Calculated properties

SrMg5Zn3 (Cmcm) by r2SCAN meta-GGA => reflectivity for light of wavelength 450 nm 71 %, reflectivity for light of wavelength 550 nm 72 %, reflectivity for light of wavelength 633 nm 74 %, reflectivity for light of wavelength 650 nm 74 %
BaAg2ZnF8 (P-1) by r2SCAN meta-GGA => single-crystal elastic constant C11 64.2 GPa, single-crystal elastic constant C12 44.2 GPa, single-crystal elastic constant C13 43.0 GPa, single-crystal elastic constant C22 85.2 GPa, single-crystal elastic constant C23 44.1 GPa, single-crystal elastic constant C33 75.2 GPa
Sc9In3O2 (P-3m1, no. 164) by r2SCAN meta-GGA => n(Sc 3d) per atom summed over filled states 1.8, E_F-referenced center of mass of the occupied Sc 3d partial DOS -1.67 eV, n(In 5s) per atom summed over filled states 1.2, E_F-referenced center of mass of the occupied In 5s partial DOS -6.29 eV, n(In 5p) per atom summed over filled states 2.9, E_F-referenced center of mass of the occupied In 5p partial DOS -2.21 eV
Ta4Sb (I4/m) by r2SCAN meta-GGA => heat of formation -0.04 eV atom⁻¹
BaNi8P4 (I4/m, no. 87) by r2SCAN meta-GGA => single-crystal elastic constant C11 251 GPa, single-crystal elastic constant C12 110 GPa, single-crystal elastic constant C13 112 GPa, single-crystal elastic constant C33 222 GPa, single-crystal elastic constant C44 78.4 GPa, single-crystal elastic constant C66 59.1 GPa
KTP-type TlTiO(PO4) by r2SCAN meta-GGA => theoretical logarithmic volume derivative of the minimum direct bandgap 3.94 eV, inverse volume compressibility 89.7 GPa
C4H5EuN2O7S (P21/c, no. 14) by r2SCAN+rVV10 => Bader partial charge averaged over Eu sites 2.22 e, Bader partial charge averaged over C sites 0.93 e, Bader partial charge averaged over O sites -1.36 e, Bader partial charge averaged over N sites -1.33 e, Bader partial charge averaged over H sites 0.42 e, Bader partial charge averaged over S sites 4.09 e
Rb3TlTe2O8 (P-3m1) by r2SCAN meta-GGA => n(Rb 4p) per atom summed over filled states 6.0, occupied Rb 4p band center relative to the valence band maximum -9.11 eV, n(Tl 6s) per atom summed over filled states 1.8, occupied Tl 6s band center relative to the valence band maximum -2.15 eV, n(Tl 6p) per atom summed over filled states 0.5, occupied Tl 6p band center relative to the valence band maximum -3.62 eV